Within r2SCAN meta-GGA, orthorhombic Mg3CuGa2 (space group Pnma) is found to have a Cu–Ga nearest-neighbor distance of 2.44 Å, a Mg–Cu nearest-neighbor distance of 2.72 Å and a Mg–Ga nearest-neighbor distance of 2.81 Å.
orthorhombic TiNb6Mo5 (space group Cmmm) was studied in r2SCAN meta-GGA, where its Nb–Mo nearest-neighbor distance equals 2.76 Å and its Ti–Nb nearest-neighbor distance equals 2.81 Å.
cubic Be4B6O12Se (space group I-43m) was studied in r2SCAN meta-GGA, where its B–O nearest-neighbor distance equals 1.47 Å, its Be–O nearest-neighbor distance equals 1.64 Å and its Be–Se nearest-neighbor distance equals 2.26 Å.
Within r2SCAN+U, monoclinic Sr2CmMoO6 (space group P2_1/c) is found to have a Mo–O nearest-neighbor distance of 1.92 Å, a Cm–O nearest-neighbor distance of 2.30 Å and a Sr–O nearest-neighbor distance of 2.52 Å.
monoclinic Ag2ZrS3 (space group Cc) was studied in r2SCAN meta-GGA, where its Zr–S nearest-neighbor distance equals 2.50 Å and its Ag–S nearest-neighbor distance equals 2.57 Å.
MgRuCl6 (space group P-31m) was studied in r2SCAN+rVV10, where its Ru–Cl nearest-neighbor distance equals 2.34 Å and its Mg–Cl nearest-neighbor distance equals 2.48 Å.
Within r2SCAN meta-GGA, monoclinic CaOBr2 (space group Cm) is found to have an O–Br nearest-neighbor distance of 1.88 Å, a Ca–O nearest-neighbor distance of 2.37 Å and a Ca–Br nearest-neighbor distance of 2.93 Å.
monoclinic W2Pd3Pt4 (space group C2/m) was studied in r2SCAN meta-GGA, where its Pd–Pt nearest-neighbor distance equals 2.70 Å, its W–Pd nearest-neighbor distance equals 2.71 Å, its W–Pt nearest-neighbor distance equals 2.71 Å and its shortest Pt–Pt bond length equals 2.75 Å.
Within r2SCAN meta-GGA, orthorhombic Y6CoS4 (space group Cmcm) is found to have an Y–S nearest-neighbor distance of 2.72 Å and an Y–Co nearest-neighbor distance of 2.83 Å.
Within r2SCAN meta-GGA, monoclinic Pd8Ge2Sb (space group C2/m) is found to have a Pd–Ge nearest-neighbor distance of 2.45 Å and a Pd–Sb nearest-neighbor distance of 2.66 Å.
triclinic C18H9F4NO2 (space group P-1) was studied in r2SCAN+rVV10, where its C–H nearest-neighbor distance equals 1.08 Å, its O–N nearest-neighbor distance equals 1.22 Å, its C–F nearest-neighbor distance equals 1.32 Å and its shortest C–C bond length equals 1.38 Å.
Within r2SCAN meta-GGA, orthorhombic MnNi3Zn4 (space group Immm) is found to have a Ni–Zn nearest-neighbor distance of 2.51 Å, a Mn–Ni nearest-neighbor distance of 2.53 Å and a shortest Zn–Zn bond length of 2.53 Å.
Within r2SCAN meta-GGA, CsCdInF6 (space group Imma) is found to have an In–F nearest-neighbor distance of 2.06 Å, a Cd–F nearest-neighbor distance of 2.17 Å and a Cs–F nearest-neighbor distance of 3.06 Å.
rhombohedral RbCa2NpO6 (space group R3) was studied in r2SCAN meta-GGA, where its Np–O nearest-neighbor distance equals 2.00 Å, its Ca–O nearest-neighbor distance equals 2.28 Å and its Rb–O nearest-neighbor distance equals 2.67 Å.
Within r2SCAN meta-GGA, orthorhombic Mg14ZrAl (space group Amm2) is found to have a Mg–Al nearest-neighbor distance of 3.05 Å, a shortest Mg–Mg bond length of 3.06 Å and a Mg–Zr nearest-neighbor distance of 3.10 Å.
tetragonal CeYS2F2 (space group P4mm) was studied in r2SCAN meta-GGA, where its Y–F nearest-neighbor distance equals 2.47 Å, its Ce–F nearest-neighbor distance equals 2.54 Å and its Y–S nearest-neighbor distance equals 2.84 Å.